Computed values

Compound, Symmetry, System, Functional, Remark, Result
Ba2Ag3HgGa6, P-6m2, -, r2SCAN meta-GGA, -, formation energy per atom -0.27 eV atom⁻¹
Ga2Cu4ZrSc, P-6m2, -, HSE06 hybrid DFT, -, calculated E_gap 0.00 eV
rock salt barium oxide, -, "substitutional silicon impurity at the oxygen site (Si_O), 1 of 27 replaced", r2SCAN meta-GGA, -, total magnetic moment per cell 2 μB
Al4CuCoRu2, -, "(110)-oriented film, ca. 8 Å thick", DFT-LDA, -, electronic density of states near the Fermi level (within about 0.2 eV) 0.641 states/eV per atom; maximum local spin moment 0.002 μB
PtTbP, P-6m2, "(11-20) slab, 10.2 Å thin film", DFT (PBEsol), -, WF 3.98 eV
Ti7As2S2, Imm2, "substitutional selenium impurity at the sulfur site (Se_S), 1 of 6 replaced", r2SCAN+rVV10, -, substitutional energy 0.99 eV
Fe2CoNi4, I4/mmm, "(110) surface, 3.5 Å film", r2SCAN meta-GGA, -, WF 4.69 eV
Ni4CaSb2, P4_2/mnm, -, rMS-RPBEl, -, electronic density of states near the Fermi level (within about 0.4 eV) 0.858 states/eV per atom
Sn2Ti2Sc2O, I4/mmm, "(100) slab, 10.3 Å thin film", HSE06 hybrid DFT, -, electronic density of states near the Fermi level (within about 0.2 eV) 0.647 states/eV per atom
InAu3Pd2, Fddd, -, DFT (PBEsol), -, formation energy per atom -0.26 eV atom⁻¹
Co8In, I4/mmm, "(001) surface, 7.1 Å film", HSE06 hybrid DFT, -, calculated E_gap 0.00 eV
Al3Pt4MgCa2, P-4m2, "neutral platinum monovacancy (V_Pt) (site 3 of 3), 40-atom supercell, elemental reference states", r2SCAN+SOC, doubtful: it includes the strain energy of another functional's geometry, formation energy 2.81 eV
TaZrC2, R-3m, "substitutional titanium impurity at the zirconium site (Ti_Zr), 1 of 8 replaced", HSE06 hybrid DFT, -, electronic density of states near the Fermi level (within about 0.4 eV) 0.206 states/eV per atom
PbInAu4Sb2, Fmmm, -, r2SCAN meta-GGA, -, electronic density of states near the Fermi level (within about 0.4 eV) 0.413 states/eV per atom
In2Ag2MgBa, P-3m1, "substitutional lead impurity at the indium site (Pb_In), Pb doping level: 25%", r2SCAN meta-GGA, -, lattice constant a 4.747 angstrom; c 8.257 angstrom; mean dopant-site bond length (CN = 10) 3.240 angstrom; volumetric strain based on volume per atom 0.867 %
WNb4TiC4, P-1, "neutral niobium monovacancy (V_Nb) (site 1 of 2), 30-atom supercell, elemental reference states", DFT (PBEsol), -, formation energy 4.34 eV